Computed values

At the GGA-PBE level, the point defect V_Mg (q = 0) in magnesia (54 atoms per supercell) shows a net spin moment of the cell of 1.996 μB and a largest spin moment on one atom of 0.160 μB.
At the LDA level, the (110) surface of Li2AgGe (space group Fm-3m) (6.6 Å film) (remark: doubtful: it includes the strain energy of another functional's geometry) shows a surface energy of 1.0 J/m2.
According to GGA-PBE, the Li₄NF(001) surface (space group #88) (film thickness 9.8 Å) has an ionization energy of 2.4 eV.
At the GGA-PBE level, the ordered Hf₀.₅Zr₀.₅Se₂(11-20) surface (space group #166) (film thickness 7.4 Å) (remark: doubtful: it includes the strain energy of another functional's geometry) shows a surface energy of 0.2 J/m2.
According to r²SCAN, a slab cut parallel to the (101) plane of Sr-122 (thickness ~8 Å, Bi replacing the outermost As atoms) (remark: doubtful) has a work function of 4.4 eV.
At the PET-OMat-S (machine-learned potential) level, In₃P₂As (space group #44) (remark: without LO-TO splitting) shows a top optical phonon of 309 cm-1.
At the vdW-DF-cx level, the point defect Hᵢ (q = 0) in ordered Si₀.₅Ge₂.₅N₄ (space group #6) (28 atoms per supercell) shows a calculated widest gap near the Fermi level of 2.534 eV and a calculated gap between filled and empty levels of 0.000 eV.
At the HSEsol level, the zinc tin antimonide(110) surface (space group #122) (film thickness 8.9 Å) shows an ionization energy of 4.9 eV.
According to GGA-PBE, the (001) surface of Ta2VC3 (space group Immm) (14.0 Å film) has a surface energy of 3.5 J/m2.
According to r²SCAN, MgZn4O5 (space group I4/mmm) has a lattice constant a of 3.010 Å, a lattice constant c of 21.28 Å, a density of 6.301 g/cm³, a mean distance to the nearest neighbour of 2.121 Å and a shortest distance between two atoms of 2.107 Å.
According to PBEsol+D3(BJ), the point defect V_P (q = 0) (site 1 of 2) in ordered GaP₀.₅As₀.₅ (space group #8) (32-atom supercell, referenced to the pure elements) (remark: doubtful: it includes the strain energy of another functional's geometry) has a defect formation energy of 3.4 eV.
According to GGA-PBE, a neutral Ta vacancy in TaNb2VC3 (space group R3m) (28-atom cell) has a density of states within about 0.4 eV of the Fermi level of 0.522 states/eV per atom.
According to revTPSS, Mn₂InB₂ (space group #65) has a density of states within about 0.4 eV of the Fermi level of 0.647 states/eV per atom.
At the GGA-PBE level, Hg substituting for In (site 1 of 2) in In3Ga2AlP6 (space group P1) (1 in 9) (remark: doubtful: it includes the strain energy of another functional's geometry) shows a substitution energy of 1.5 eV.
At the optB88-vdW level, a two-dimensional (2D) nanosheet of palladium selenite (space group #11) (1 monolayer) shows a mean electron mass of 1.93 m_e.
At the GGA-PBEsol level, the ordered Mg₀.₅Zn₀.₅O(11-20) surface (space group #156) (film thickness 8.2 Å) shows a mean distance to the nearest neighbour of 1.921 Å, a distance between the film's outermost nuclei of 6.553 Å and a shortest distance between two atoms of 1.862 Å.
At the r²SCAN level, a neutral In vacancy in YSc2InN4 (space group P2/m) (32-atom cell) (remark: doubtful: the moment doesn't fit the electron count, so bands are partly filled on this k-mesh) shows a net spin moment of the cell of 2.757 μB and a largest spin moment on one atom of 0.251 μB.
At the GGA-PBEsol level, HfRu (space group #65) (-2% biaxial strain in the (110) plane) shows a lattice constant a of 4.448 Å, a lattice constant b of 4.616 Å and a lattice constant c of 3.145 Å.
At the AM05 level, the point defect Sb_Ta (site 3 of 3) in TaMoCN (space group #156) (11.1% Sb doping) shows a density of states within about 0.4 eV of the Fermi level of 0.352 states/eV per atom.
According to GGA-PBE, the orthorhombic SrCuO₂(001) surface (film thickness 6.0 Å) has a work function of 3.4 eV.
At the GLLB-SC level, WSSe (space group #164) shows a mean electron mass of 0.51 m_e.
According to GGA-PBE, corundum-type titanium sesquioxide has an energy of formation of -2.9 eV/atom. As measured, it has a formation enthalpy of -1521.6 kJ/mol (298 K).
At the GGA-PBEsol level, the (10-10) surface of dhcp Al (space group P63/mmc) (9.9 Å film) shows a density of states within about 0.2 eV of the Fermi level of 0.436 states/eV per atom.
At the GGA-PBEsol level, the RuCoNi(11-20) surface (space group #156) (film thickness 3.9 Å) shows a net moment of 0.9 μB/atom.